Cl3 I2 Mn1 Na3 [P2/m] by r²SCAN+U (remark: the magnetic order is undecided) → maximum local moment m_max 4.64 Bohr magnetons, μ0M 0.24 T, energy gain of the FM state over the most stable alternative spin configuration 0.0 meV per magnetic atom
VOBr2 [Imm2] by r²SCAN+D4 → formation energy from the elements -1.65 eV atom⁻¹
Mn1 O1 [P4/nmm] by DFT (r2SCAN) → formation energy from the elements -1.65 eV atom⁻¹; vs experimental value: Mn1 O1 (cubic, Fm-3m): formation enthalpy -385 kJ/mol (298 K)
UNb3B6 [Amm2] by DFT (PBE) → atomic volume 11.0 Å³/atom
Cs1 F6 I1 [Fm-3m] by hybrid DFT (HSE06) → computed minimum vertical gap between the valence and conduction bands 5.45 eV
9R-BaSiO3 by DFT (r2SCAN) → total magnetic moment per atom 0.00 μB per atom
Cs2Tc(PO4)2 [P-3] by DFT (r2SCAN) → total magnetic moment per atom 0.00 μB per atom
Li2CuSb [F-43m] by the learned potential PET-MAD, at its own relaxed structure and not DFT's → mean atomic volume of the MLFF-optimized structure 15.55 Å³/atom, E_f (MLIP energies, MLIP-relaxed geometries) -0.480 eV atom⁻¹, energy relative to competing phases from a machine-learning potential at its own optimized geometries 32 meV per atom
K2SO3 [P-3m1] by DFT (r2SCAN) → crystallographic density Dx 2.47 g cm⁻³, signed distance to the hull of all other phases (positive above) 86 meV per atom, atomization energy per atom 4.06 eV atom⁻¹
Na2 Sn2 Te3 [I2_13] by r²SCAN+rVV10 → formation energy from the elements -0.58 eV atom⁻¹
F3 O1 Ru1 [Cc] by DFT (r2SCAN) → formation energy from the elements -1.59 eV atom⁻¹
Ba1 O6 Sr1 Th2 [P2_1/m] by DFT (r2SCAN) → crystallographic density Dx 7.38 g cm⁻³, signed distance to the hull of all other phases (positive above) 52 meV per atom, atomization energy per atom 6.90 eV atom⁻¹